Relaxed structures from a DFT study of these cases:
- (cyclopentadienyl)trimethoxohafnium adsorbed on a full inhibitor layer of aniline (bound by aniline + OH* → C6H6N* + H2O; 4.2 per nm²) on amorphous HfO2 with 6.7 OH per nm²
- the reaction [C6H6N]* + HfCp(OMe)3 → OMe* + [C6H6N]Hf(C5H5)(OMe)2 (HfCp(OMe)3 = (cyclopentadienyl)trimethoxohafnium) at a full inhibitor layer of aniline (bound by aniline + OH* → C6H6N* + H2O; 4.2 per nm²) on amorphous HfO2 with 6.7 OH per nm²
- the reaction O-H* + HfCp(OMe)3 → O-Hf(C5H5)(OMe)2* + MeOH (HfCp(OMe)3 = (cyclopentadienyl)trimethoxohafnium) at a full inhibitor layer of aniline (bound by aniline + OH* → C6H6N* + H2O; 4.2 per nm²) on amorphous HfO2 with 6.7 OH per nm²
- the reaction O-H* + HfCp(OMe)3 → O-Hf(OMe)3* + CpH (HfCp(OMe)3 = (cyclopentadienyl)trimethoxohafnium) at a full inhibitor layer of aniline (bound by aniline + OH* → C6H6N* + H2O; 4.2 per nm²) on amorphous HfO2 with 6.7 OH per nm²
- (cyclopentadienyl)trimethoxohafnium adsorbed on a full inhibitor layer of aniline (bound by aniline + OH* → C6H6N* + H2O; 4.2 per nm²), less one molecule per cell, on amorphous HfO2 with 6.7 OH per nm²
- the reaction O-H* + HfCp(OMe)3 → O-Hf(C5H5)(OMe)2* + MeOH (HfCp(OMe)3 = (cyclopentadienyl)trimethoxohafnium) at a full inhibitor layer of aniline (bound by aniline + OH* → C6H6N* + H2O; 4.2 per nm²), less one molecule per cell, on amorphous HfO2 with 6.7 OH per nm²
- the reaction O-H* + HfCp(OMe)3 → O-Hf(OMe)3* + CpH (HfCp(OMe)3 = (cyclopentadienyl)trimethoxohafnium) at a full inhibitor layer of aniline (bound by aniline + OH* → C6H6N* + H2O; 4.2 per nm²), less one molecule per cell, on amorphous HfO2 with 6.7 OH per nm²
- the reaction [C6H6N]* + HfCp(OMe)3 → OMe* + [C6H6N]Hf(C5H5)(OMe)2 (HfCp(OMe)3 = (cyclopentadienyl)trimethoxohafnium) at a full inhibitor layer of aniline (bound by aniline + OH* → C6H6N* + H2O; 4.2 per nm²), less one molecule per cell, on amorphous HfO2 with 6.7 OH per nm²

They can include metastable forms and reference structures, such as a clean host or a free molecule. Learned potentials proposed many of the starting structures, and made any amorphous part.

A slab (C32H48Hf29N4O62), relaxed in r2SCAN+rVV10 with the first 49 atoms held:
175
Lattice="11.0452 0 0 -0.3012 10.8186 0 0 0 32.5" pbc="T T F"
H 3.936 6.808 6
O 4.147 7.473 6.655
H 0.503 1.544 7.021
H 2.618 3.776 7.005
O 1.034 0.885 7.479
O 1.971 3.436 7.627
H 6.892 8.544 7.691
O 1.544 9.102 7.869
O 9.528 8.735 8.066
Hf 3.057 7.979 8.209
H 4.377 10.627 8.22
O 2.018 6.307 8.3
O 4.565 9.685 8.312
O 6.901 8.257 8.61
Hf -0.088 9.996 8.559
O 10.165 4.413 8.75
Hf 2.333 1.742 8.914
O 4.261 1.958 8.916
Hf 1.026 4.792 8.981
H 6.879 6.044 8.958
O 9.872 0.572 9.287
O 6.962 5.309 9.578
O 7.571 2.533 9.751
Hf 8.725 8.243 9.782
O 1.72 0.124 9.932
Hf 5.617 9.168 10.042
O 1.548 3.061 10.13
Hf 8.717 4.309 10.109
O 3.958 7.954 10.117
Hf 5.618 2.347 10.356
O 9.403 6.454 10.389
O 10.53 9.066 10.431
O 5.564 0.263 10.567
Hf 8.797 1.012 10.78
O 7.66 9.826 10.836
O 0.983 5.385 10.872
O 5.046 4.194 10.951
O 6.887 7.56 10.973
O 9.74 2.813 11.216
Hf 6.206 5.764 11.69
O 1.466 8.172 11.661
Hf 0.733 10.249 11.7
Hf -0.152 6.857 11.828
Hf 0.517 3.438 11.92
O 7.726 4.499 11.956
O 4.279 2.079 12.061
O 6.846 1.814 12.203
Hf 3.387 7.977 12.179
O 5.192 9.052 12.168
O 9.972 0.19 12.255
O 1.009 1.5 12.332
O 4.177 6.117 12.352
O 2.808 10.182 12.542
Hf 5.163 0.297 12.622
O 10.323 5.044 12.655
Hf 7.367 8.706 12.745
Hf 4.04 3.94 12.804
O 9.403 8.102 12.778
O 2.08 4.035 13.187
O 6.716 6.928 13.468
O 6.7 10.484 13.497
Hf 7.478 3.183 13.565
O 5.781 4.332 13.633
O 0.449 9.916 13.688
Hf 10.812 1.077 13.967
O 0.408 6.871 13.997
O 8.88 1.791 14.249
O -0.002 3.149 14.245
O 2.96 8.078 14.251
O 4.492 0.088 14.531
O 8.247 4.835 14.645
Hf 10.224 5.127 14.682
Hf 10.169 8.616 14.696
Hf 2.268 10.082 14.716
O 3.855 2.767 14.807
O 7.938 8.788 14.85
O 1.662 1.171 15.004
H 5.778 4.964 15.028
Hf 7.935 0.199 15.129
O 6.573 1.985 15.065
Hf 1.905 3.3 15.13
O 9.631 10.551 15.322
Hf 7.508 6.746 15.366
O 3.149 5.134 15.479
Hf 1.857 6.92 15.583
O 9.5 6.885 15.602
O 0.969 8.773 15.821
Hf 4.887 1.475 15.925
O 0.826 5.047 15.905
O 5.935 5.421 15.934
H 10.291 2.12 16.504
H 7.757 3.883 16.493
H 4.171 9.824 16.572
O 6.629 0.175 16.737
N 3.406 10.462 16.806
H 0.438 0.881 16.902
O 9.721 4.366 16.895
O 3.504 7.159 17.008
Hf 4.281 5.207 17.115
H 9.243 9.086 17.076
C 0.05 1.851 17.196
O 1.076 2.841 17.17
C 8.489 3.814 17.292
N 7.094 7.465 17.344
H 8.603 2.754 17.548
H 6.369 10.354 17.458
N 4.341 2.83 17.616
O 0.748 6.752 17.598
H 3.321 2.752 17.685
H 6.32 6.985 17.799
H 3.481 7.76 17.766
H 0.849 8.762 17.943
Hf 0.418 4.746 17.998
C 8.765 9.117 18.04
H 1.63 0.548 18.2
H 10.656 1.779 18.193
H 8.086 4.33 18.17
C 3.16 10.278 18.176
H 6.846 2.227 18.252
O 2.553 4.814 18.293
C 7.657 8.291 18.295
C 0.795 7.839 18.51
H 4.988 9.19 18.549
H 6.312 5.153 18.789
H 10.188 10.519 18.769
C 2.021 10.797 18.797
C 4.829 2.497 18.913
N 5.363 5.5 18.933
C 4.071 9.579 18.986
C 9.307 9.94 19.017
C 6.181 2.212 19.105
H -0.105 7.867 19.124
H 2.832 4.483 19.154
H 1.674 7.767 19.162
H 9.206 3.082 19.493
C 7.137 8.347 19.612
H 9.065 5.777 19.725
C 9.998 3.738 19.807
H 2.913 2.576 19.878
C 9.919 5.147 19.94
H 6.294 7.716 19.863
C 3.978 2.426 20.019
H 3.2 6.506 20.096
C 1.768 10.567 20.14
H 0.622 2.317 20.178
C 0.246 3.33 20.189
C 5.154 5.626 20.293
C 3.839 9.395 20.343
C 8.779 9.98 20.3
C 6.662 1.859 20.358
C 0.118 5.591 20.449
H 7.709 1.603 20.474
H 1.153 0.128 20.584
C 0.955 4.474 20.604
C 7.684 9.167 20.583
H 0.378 6.606 20.696
C 3.952 6.156 20.793
H 7.075 4.845 20.871
H 4.574 8.87 20.94
C 2.671 9.864 20.928
H 1.966 4.501 20.984
H 9.214 10.615 21.064
C 6.135 5.252 21.23
C 4.464 2.091 21.274
C 5.81 1.802 21.454
H 7.247 9.165 21.577
H 2.48 9.703 21.982
H 3.778 2.038 22.112
C 3.734 6.268 22.16
H 6.188 1.53 22.431
H 2.794 6.683 22.511
C 5.911 5.371 22.589
C 4.704 5.873 23.072
H 6.687 5.065 23.282
H 4.531 5.964 24.137

A slab (C24H34Hf28N4O59), relaxed in r2SCAN+rVV10 with the first 49 atoms held:
149
Lattice="11.0452 0 0 -0.3012 10.8186 0 0 0 30" pbc="T T F"
H 3.936 6.808 6
O 4.147 7.473 6.655
H 0.503 1.544 7.021
H 2.618 3.776 7.005
O 1.034 0.885 7.479
O 1.971 3.436 7.627
H 6.892 8.544 7.691
O 1.544 9.102 7.87
O 9.528 8.735 8.066
Hf 3.057 7.979 8.209
H 4.377 10.627 8.22
O 2.018 6.307 8.3
O 4.565 9.685 8.312
O 6.901 8.257 8.61
Hf -0.088 9.996 8.559
O 10.165 4.413 8.75
Hf 2.333 1.742 8.914
O 4.261 1.958 8.916
Hf 1.026 4.792 8.981
H 6.879 6.044 8.958
O 9.872 0.572 9.287
O 6.962 5.309 9.578
O 7.571 2.533 9.751
Hf 8.725 8.243 9.782
O 1.72 0.124 9.932
Hf 5.617 9.168 10.042
O 1.548 3.061 10.13
Hf 8.717 4.309 10.109
O 3.958 7.954 10.117
Hf 5.618 2.347 10.356
O 9.403 6.454 10.389
O 10.53 9.066 10.431
O 5.564 0.263 10.567
Hf 8.797 1.012 10.78
O 7.66 9.826 10.836
O 0.983 5.385 10.872
O 5.046 4.194 10.951
O 6.887 7.56 10.973
O 9.74 2.813 11.216
Hf 6.206 5.764 11.69
O 1.466 8.172 11.661
Hf 0.733 10.249 11.7
Hf -0.152 6.857 11.828
Hf 0.517 3.438 11.92
O 7.726 4.499 11.956
O 4.279 2.079 12.061
O 6.846 1.814 12.203
Hf 3.387 7.977 12.179
O 5.192 9.052 12.168
O 9.967 0.187 12.262
O 1.001 1.494 12.353
O 4.179 6.127 12.354
Hf 5.154 0.296 12.647
O 10.282 5.037 12.59
O 2.79 10.193 12.554
Hf 4.044 3.952 12.818
O 9.397 8.11 12.802
Hf 7.371 8.69 12.762
O 2.07 4.03 13.144
O 6.75 6.886 13.477
O 6.7 10.459 13.514
Hf 7.481 3.154 13.567
O 5.809 4.336 13.616
O 0.438 9.912 13.729
O 0.385 6.87 13.904
Hf 10.777 1.071 13.987
O -0.05 3.156 14.206
O 2.988 8.112 14.241
O 8.852 1.756 14.302
O 4.46 0.041 14.565
Hf 10.244 5.15 14.575
Hf 10.141 8.616 14.75
O 3.871 2.81 14.785
O 8.293 4.705 14.821
Hf 2.23 10.092 14.774
O 7.918 8.743 14.895
O 6.497 1.909 14.959
H 5.717 4.95 14.989
O 1.577 1.227 15.081
Hf 1.874 3.357 15.098
Hf 7.895 0.158 15.178
O 3.184 5.208 15.179
Hf 7.482 6.656 15.387
Hf 1.898 6.827 15.365
O 9.613 10.537 15.372
O 9.496 6.829 15.598
O 0.753 5.037 15.826
Hf 4.849 1.506 15.918
O 5.827 5.391 15.912
O 0.948 8.623 15.862
H 7.61 3.478 16.629
O 6.524 0.161 16.725
N 3.124 10.679 16.854
Hf 4.148 4.907 16.968
H 3.872 10.006 17.041
O 2.611 3.431 17.116
O 3.047 6.759 17.128
H 0.938 0.757 17.269
N 6.944 7.348 17.318
H 9.451 8.252 17.475
H 6.286 10.41 17.512
N 5.199 2.924 17.663
C 7.615 3.357 17.701
H 6.047 7.023 17.664
H 2.235 2.971 17.878
H 9.696 3.826 17.878
H 2.932 7.218 17.971
C 2.856 0.24 18.086
C 7.405 8.355 18.133
C 8.742 8.791 18.092
C 1.556 0.764 18.159
H 4.502 2.654 18.358
C 6.426 3.042 18.365
C 8.789 3.558 18.414
H 10.227 10.115 18.844
C 9.185 9.826 18.899
N 4.46 5.409 18.988
H 5.527 8.646 19.147
C 6.551 9 19.055
H 4.309 10.595 19.243
C 3.609 0.194 19.271
H 5.352 5.037 19.315
H 1.886 6.042 19.317
C 1.068 1.285 19.353
H 0.059 1.687 19.377
C 6.457 2.909 19.76
C 8.809 3.451 19.801
C 8.326 10.468 19.786
C 7.009 10.031 19.868
C 3.937 6.256 19.955
C 2.562 6.557 19.993
H 5.542 2.659 20.289
H 8.977 0.465 20.405
H 9.721 3.636 20.356
C 3.106 0.698 20.462
C 1.839 1.268 20.512
C 7.636 3.116 20.467
H 6.325 10.501 20.568
H 5.819 6.618 20.933
C 4.757 6.845 20.935
C 2.051 7.457 20.921
H 0.989 7.678 20.915
H 3.715 0.645 21.358
H 1.452 1.674 21.438
H 7.631 3.024 21.547
C 4.235 7.723 21.87
C 2.881 8.053 21.862
H 4.896 8.163 22.609
H 2.478 8.751 22.585

A slab (C32H48Hf29N4O62), relaxed in r2SCAN+rVV10 with the first 49 atoms held:
175
Lattice="11.0452 0 0 -0.3012 10.8186 0 0 0 32.5" pbc="T T F"
H 3.936 6.808 6
O 4.147 7.473 6.655
H 0.503 1.544 7.021
H 2.618 3.776 7.005
O 1.034 0.885 7.479
O 1.971 3.436 7.627
H 6.892 8.544 7.691
O 1.544 9.102 7.869
O 9.528 8.735 8.066
Hf 3.057 7.979 8.209
H 4.377 10.627 8.22
O 2.018 6.307 8.3
O 4.565 9.685 8.312
O 6.901 8.257 8.61
Hf -0.088 9.996 8.559
O 10.165 4.413 8.75
Hf 2.333 1.742 8.914
O 4.261 1.958 8.916
Hf 1.026 4.792 8.981
H 6.879 6.044 8.958
O 9.872 0.572 9.287
O 6.962 5.309 9.578
O 7.571 2.533 9.751
Hf 8.725 8.243 9.782
O 1.72 0.124 9.932
Hf 5.617 9.168 10.042
O 1.548 3.061 10.13
Hf 8.717 4.309 10.109
O 3.958 7.954 10.117
Hf 5.618 2.347 10.356
O 9.403 6.454 10.389
O 10.53 9.066 10.431
O 5.564 0.263 10.567
Hf 8.797 1.012 10.78
O 7.66 9.826 10.836
O 0.983 5.385 10.872
O 5.046 4.194 10.951
O 6.887 7.56 10.973
O 9.74 2.813 11.216
Hf 6.206 5.764 11.69
O 1.466 8.172 11.661
Hf 0.733 10.249 11.7
Hf -0.152 6.857 11.828
Hf 0.517 3.438 11.92
O 7.726 4.499 11.956
O 4.279 2.079 12.061
O 6.846 1.814 12.203
Hf 3.387 7.977 12.179
O 5.192 9.052 12.168
O 9.969 0.177 12.252
O 0.997 1.484 12.335
O 4.172 6.11 12.317
O 2.815 10.169 12.525
Hf 5.143 0.3 12.619
O 10.323 5.034 12.646
Hf 4.017 4.018 12.743
Hf 7.369 8.7 12.74
O 9.404 8.09 12.762
O 2.103 3.822 13.196
O 6.706 6.9 13.462
O 6.679 10.472 13.483
Hf 7.48 3.144 13.592
O 5.747 4.231 13.615
O 0.46 9.924 13.691
Hf 10.832 1.082 13.979
O 0.396 6.858 13.978
O 8.891 1.751 14.204
O -0.032 3.147 14.278
O 2.997 8.105 14.251
O 4.42 0.233 14.505
O 8.23 4.767 14.695
Hf 10.197 5.122 14.665
Hf 10.182 8.582 14.694
Hf 2.265 10.08 14.717
O 7.939 8.773 14.819
H 5.782 4.911 14.928
Hf 7.958 0.155 15.093
O 1.652 1.195 15.096
O 3.149 5.215 15.069
O 6.652 1.93 15.173
Hf 1.917 3.327 15.215
O 9.655 10.518 15.324
O 3.945 2.898 15.426
Hf 7.436 6.714 15.367
Hf 1.92 6.861 15.544
O 9.446 6.866 15.598
O 5.887 5.349 15.845
O 0.972 8.724 15.795
O 0.79 5.017 15.853
Hf 5.001 1.321 16.09
H 4.122 9.613 16.613
O 6.333 10.73 16.67
Hf 4.193 4.704 16.834
N 3.38 10.304 16.753
H 9.354 2.178 16.957
H 7.755 4.01 16.968
O 3.511 6.743 16.998
O 9.741 4.537 17.097
H 9.059 9.013 17.142
H 6.309 9.849 17.078
H 10.283 0.672 17.218
N 6.762 7.604 17.212
O 0.291 2.453 17.314
O 2.353 3.868 17.356
C 10.132 1.696 17.547
H 1.05 1.946 17.646
C 8.429 4.601 17.594
H 8.065 5.64 17.62
O 0.916 6.677 17.627
H 5.976 7.069 17.583
H 1.351 0.169 17.782
H 3.531 7.201 17.845
H 0.536 8.664 17.846
N 4.723 2.39 17.948
Hf 0.544 4.688 17.974
H 3.727 2.505 18.144
C 8.604 8.938 18.119
C 3.025 10.266 18.106
H 7.311 1.855 18.297
C 7.411 8.216 18.278
C 0.773 7.81 18.468
C 1.785 10.744 18.545
H 9.865 1.727 18.603
H 8.354 4.237 18.621
H 5.938 4.514 18.659
N 5.13 5.137 18.709
H 4.897 9.425 18.761
H 1.706 8.021 19.003
H 10.165 10.056 19.025
C 3.918 9.776 19.07
C 6.743 1.883 19.22
C 5.37 2.153 19.169
H -0.028 7.662 19.188
C 9.233 9.537 19.199
C 6.886 8.161 19.586
H 3.213 6.654 19.765
H 5.96 7.631 19.756
H 9.432 3.299 19.947
C 1.454 10.711 19.896
H 0.864 2.248 20.031
C 5.03 5.537 20.022
C 0.606 3.291 20.115
C 10.355 3.846 20.051
H 0.772 0.213 20.221
C 10.466 5.247 20.19
H 9.649 5.957 20.18
H 3.59 2.344 20.348
C 1.525 4.342 20.309
H 8.416 1.348 20.444
C 7.364 1.606 20.43
C 4.658 2.16 20.374
H 2.596 4.261 20.392
C 0.792 5.544 20.367
C 3.59 9.765 20.415
C 3.98 6.352 20.469
H 1.208 6.52 20.539
C 8.723 9.438 20.485
H 6.818 4.521 20.665
C 7.529 8.746 20.663
C 2.351 10.229 20.841
C 5.998 5.162 20.977
H 4.317 9.398 21.129
H 9.236 9.893 21.325
C 6.645 1.616 21.62
C 5.285 1.899 21.58
H 7.088 8.651 21.649
C 3.889 6.753 21.795
H 2.087 10.22 21.892
H 3.052 7.37 22.104
C 5.911 5.575 22.292
H 4.704 1.914 22.495
H 7.138 1.4 22.56
C 4.853 6.376 22.722
H 6.675 5.262 22.995
H 4.779 6.689 23.756

A slab (C31H44Hf29N4O61), relaxed in r2SCAN+rVV10 with the first 49 atoms held:
169
Lattice="11.0452 0 0 -0.3012 10.8186 0 0 0 32.5" pbc="T T F"
H 3.936 6.808 6
O 4.147 7.473 6.655
H 0.503 1.544 7.021
H 2.618 3.776 7.005
O 1.034 0.885 7.479
O 1.971 3.436 7.627
H 6.892 8.544 7.691
O 1.544 9.102 7.869
O 9.528 8.735 8.066
Hf 3.057 7.979 8.209
H 4.377 10.627 8.22
O 2.018 6.307 8.3
O 4.565 9.685 8.312
O 6.901 8.257 8.61
Hf -0.088 9.996 8.559
O 10.165 4.413 8.75
Hf 2.333 1.742 8.914
O 4.261 1.958 8.916
Hf 1.026 4.792 8.981
H 6.879 6.044 8.958
O 9.872 0.572 9.287
O 6.962 5.309 9.578
O 7.571 2.533 9.751
Hf 8.725 8.243 9.782
O 1.72 0.124 9.932
Hf 5.617 9.168 10.042
O 1.548 3.061 10.13
Hf 8.717 4.309 10.109
O 3.958 7.954 10.117
Hf 5.618 2.347 10.356
O 9.403 6.454 10.389
O 10.53 9.066 10.431
O 5.564 0.263 10.567
Hf 8.797 1.012 10.78
O 7.66 9.826 10.836
O 0.983 5.385 10.872
O 5.046 4.194 10.951
O 6.887 7.56 10.973
O 9.74 2.813 11.216
Hf 6.206 5.764 11.69
O 1.466 8.172 11.661
Hf 0.733 10.249 11.7
Hf -0.152 6.857 11.828
Hf 0.517 3.438 11.92
O 7.726 4.499 11.956
O 4.279 2.079 12.061
O 6.846 1.814 12.203
Hf 3.387 7.977 12.179
O 5.192 9.052 12.168
O 9.959 0.185 12.264
O 0.999 1.478 12.343
O 4.173 6.114 12.313
O 2.806 10.167 12.531
Hf 5.157 0.302 12.626
O 10.316 5.033 12.631
Hf 4.032 4.018 12.741
O 9.394 8.092 12.779
Hf 7.365 8.692 12.755
O 2.111 3.865 13.151
O 6.691 6.9 13.468
O 6.683 10.462 13.513
Hf 7.472 3.137 13.586
O 5.76 4.25 13.614
O 0.445 9.915 13.704
Hf 10.817 1.076 13.991
O 0.385 6.873 13.961
O 8.884 1.76 14.248
O -0.016 3.146 14.24
O 2.994 8.104 14.251
O 4.409 0.212 14.502
Hf 10.198 5.104 14.643
O 8.224 4.779 14.674
Hf 10.17 8.576 14.717
Hf 2.253 10.082 14.725
O 7.931 8.749 14.854
H 5.784 4.868 14.959
Hf 7.954 0.161 15.134
O 1.634 1.208 15.105
O 6.598 1.91 15.107
Hf 1.935 3.322 15.147
O 3.172 5.217 15.057
O 3.954 2.899 15.362
Hf 7.452 6.673 15.376
O 9.647 10.532 15.354
Hf 1.918 6.878 15.517
O 9.462 6.832 15.618
O 0.82 5.06 15.795
O 0.967 8.701 15.823
O 5.888 5.283 15.889
Hf 4.971 1.318 16.082
H 4.143 9.612 16.577
H 7.962 3.362 16.653
N 3.385 10.282 16.734
O 6.654 0.044 16.755
Hf 4.164 4.675 16.815
O 9.854 4.168 16.867
O 3.414 6.679 17.032
H 8.89 9.141 16.984
O 2.239 3.723 17.244
C 8.534 3.98 17.346
N 6.925 7.35 17.326
H 8.02 4.945 17.451
H 6.463 10.207 17.458
O 0.792 6.619 17.732
H 1.397 0.276 17.815
H 6.202 6.772 17.757
N 4.619 2.389 17.929
Hf 0.532 4.644 17.876
H 3.484 7.159 17.864
H 0.382 8.603 17.978
C 8.517 9.079 17.992
H 3.607 2.45 18.063
C 3.018 10.186 18.087
H 8.528 3.513 18.325
C 7.491 8.164 18.289
H 7.192 1.896 18.449
C 1.794 10.686 18.541
C 0.515 7.717 18.59
N 4.992 5.125 18.733
H 4.866 9.255 18.694
H 9.888 10.561 18.664
H 5.781 4.476 18.753
C 3.904 9.639 19.025
C 9.092 9.887 18.963
C 5.198 2.173 19.193
H 10.648 7.542 19.162
C 6.572 1.951 19.335
H 9.826 2.423 19.267
H 1.349 7.893 19.278
H 1.408 2.116 19.487
C 10.515 3.18 19.613
C 7.062 8.132 19.636
C 0.859 3.004 19.748
H 2.979 6.619 19.707
H 6.264 7.458 19.919
C 1.468 10.605 19.89
C 10.2 4.514 19.99
H 9.219 4.969 19.997
C 4.832 5.566 20.031
H 0.8 0.134 20.23
C 1.414 4.215 20.209
H 3.349 2.335 20.264
C 8.689 9.802 20.287
C 4.415 2.183 20.352
H 2.458 4.404 20.405
C 0.361 5.141 20.37
C 3.742 6.353 20.43
C 3.594 9.615 20.374
C 7.134 1.765 20.592
C 7.659 8.919 20.607
H 8.199 1.597 20.677
H 6.618 4.604 20.749
H 0.464 6.155 20.723
C 2.363 10.083 20.817
C 5.771 5.225 21.026
H 4.32 9.224 21.075
H 9.153 10.41 21.054
C 4.976 1.98 21.601
H 7.306 8.841 21.63
C 6.345 1.776 21.734
C 3.584 6.747 21.753
H 2.107 10.055 21.869
H 2.718 7.34 22.023
C 5.619 5.636 22.336
H 4.338 1.993 22.477
H 6.79 1.629 22.711
C 4.519 6.401 22.72
H 6.362 5.345 23.071
H 4.391 6.713 23.749

A slab (C32H48Hf29N4O62), relaxed in r2SCAN+rVV10 with the first 49 atoms held:
175
Lattice="11.0452 0 0 -0.3012 10.8186 0 0 0 32.5" pbc="T T F"
H 3.936 6.808 6
O 4.147 7.473 6.655
H 0.503 1.544 7.021
H 2.618 3.776 7.005
O 1.034 0.885 7.479
O 1.971 3.436 7.627
H 6.892 8.544 7.691
O 1.544 9.102 7.869
O 9.528 8.735 8.066
Hf 3.057 7.979 8.209
H 4.377 10.627 8.22
O 2.018 6.307 8.3
O 4.565 9.685 8.312
O 6.901 8.257 8.61
Hf -0.088 9.996 8.559
O 10.165 4.413 8.75
Hf 2.333 1.742 8.914
O 4.261 1.958 8.916
Hf 1.026 4.792 8.981
H 6.879 6.044 8.958
O 9.872 0.572 9.287
O 6.962 5.309 9.578
O 7.571 2.533 9.751
Hf 8.725 8.243 9.782
O 1.72 0.124 9.932
Hf 5.617 9.168 10.042
O 1.548 3.061 10.13
Hf 8.717 4.309 10.109
O 3.958 7.954 10.117
Hf 5.618 2.347 10.356
O 9.403 6.454 10.389
O 10.53 9.066 10.431
O 5.564 0.263 10.567
Hf 8.797 1.012 10.78
O 7.66 9.826 10.836
O 0.983 5.385 10.872
O 5.046 4.194 10.951
O 6.887 7.56 10.973
O 9.74 2.813 11.216
Hf 6.206 5.764 11.69
O 1.466 8.172 11.661
Hf 0.733 10.249 11.7
Hf -0.152 6.857 11.828
Hf 0.517 3.438 11.92
O 7.726 4.499 11.956
O 4.279 2.079 12.061
O 6.846 1.814 12.203
Hf 3.387 7.977 12.179
O 5.192 9.052 12.168
O 9.979 0.193 12.245
O 1.014 1.509 12.34
O 4.178 6.122 12.355
O 2.799 10.181 12.544
Hf 5.163 0.299 12.625
O 10.278 5.046 12.602
Hf 4.041 3.938 12.8
O 9.395 8.101 12.777
Hf 7.36 8.692 12.76
O 2.07 4.082 13.19
O 6.735 6.897 13.486
O 6.694 10.478 13.498
Hf 7.444 3.179 13.593
O 5.773 4.332 13.628
O 0.429 9.915 13.685
Hf 10.787 1.074 13.962
O 0.393 6.872 13.967
O 8.859 1.77 14.248
O -0.031 3.16 14.216
O 2.961 8.076 14.251
O 4.472 0.106 14.528
Hf 10.201 5.155 14.577
Hf 10.145 8.607 14.704
Hf 2.246 10.092 14.715
O 3.834 2.763 14.763
O 8.261 4.734 14.807
O 7.921 8.772 14.861
O 1.63 1.171 15.019
Hf 7.916 0.179 15.139
O 6.556 1.981 15.09
Hf 1.901 3.3 15.111
H 5.625 4.978 15.254
O 9.62 10.545 15.327
Hf 7.446 6.691 15.414
O 3.081 5.081 15.63
Hf 1.876 6.924 15.568
O 9.461 6.85 15.575
O 0.962 8.772 15.807
Hf 4.852 1.491 15.93
O 0.713 5.045 15.865
O 5.838 5.452 16.097
H 10.19 2.297 16.633
H 4.156 9.839 16.574
O 6.587 0.133 16.719
N 3.381 10.468 16.793
H 0.292 0.978 16.897
O 3.456 7.192 17.035
O 1.083 2.881 17.136
H 9.251 9.068 17.079
C -0.008 1.964 17.243
H 7.758 4.107 17.191
Hf 4.085 5.189 17.409
N 7.067 7.504 17.356
H 6.327 10.313 17.44
O 0.75 6.809 17.506
N 4.22 2.804 17.631
H 3.205 2.716 17.746
O 9.709 4.478 17.72
H 3.409 7.855 17.737
H 6.275 7.042 17.796
Hf 0.601 4.816 17.926
H 8.597 2.783 18.016
C 8.491 3.876 17.973
H 0.774 8.774 18.035
C 8.776 9.114 18.044
H 1.563 0.528 18.113
H 6.738 2.168 18.106
C 3.113 10.3 18.159
H 10.702 1.897 18.283
C 7.647 8.318 18.303
O 2.481 4.862 18.526
C 0.804 7.802 18.516
H 4.947 9.246 18.59
C 1.951 10.81 18.742
H 6.408 5.239 18.757
H 10.224 10.495 18.76
C 4.775 2.453 18.897
H 8.083 4.192 18.941
C 6.128 2.144 18.999
N 5.457 5.499 19.004
C 4.016 9.628 18.999
C 9.338 9.929 19.016
H 1.726 7.716 19.104
H -0.057 7.719 19.181
C 7.12 8.403 19.615
H 6.257 7.802 19.868
H 2.942 2.634 19.97
H 9.726 3.104 20.048
C 3.995 2.401 20.052
H 9.707 5.812 20.053
C 1.67 10.595 20.082
C 6.688 1.78 20.215
H 7.738 1.512 20.257
H 3.418 6.542 20.307
C 8.814 9.985 20.301
C 10.533 3.725 20.411
C 10.526 5.196 20.407
C 5.357 5.63 20.375
C 3.756 9.46 20.352
H 1.032 0.135 20.492
C 7.693 9.206 20.586
H 7.289 4.789 20.824
C 2.565 9.918 20.902
C 0.632 3.294 20.989
H 2.457 4.481 21.033
C 0.628 5.631 20.987
C 4.218 6.209 20.958
H 4.486 8.956 20.973
H 0.926 2.266 21.142
H 0.916 6.661 21.142
H 9.264 10.611 21.063
C 6.396 5.242 21.242
C 4.556 2.047 21.269
C 5.906 1.73 21.361
C 1.436 4.464 21.43
H 7.255 9.222 21.578
H 2.351 9.77 21.954
H 3.93 2.013 22.155
H 6.342 1.449 22.312
C 4.121 6.376 22.332
H 1.56 4.473 22.523
C 6.29 5.406 22.612
H 3.231 6.841 22.747
H 7.109 5.088 23.248
C 5.149 5.973 23.176
H 5.071 6.108 24.248
